Simulation summary

rearranged form of bare β-Ga2O3(010), after adsorbing 20.4 H per nm², reaction 1/2 H2(g) → H(surface), 1.37 nm² cell by r2SCAN+rVV10 (remark: not checked against measurements; a rebuilt layer, which a real surface needn't reach) => mean reaction energy (from zero up to this coverage) -0.24 eV, mean reaction energy (from 14.6 per nm² up to this coverage) 0.21 eV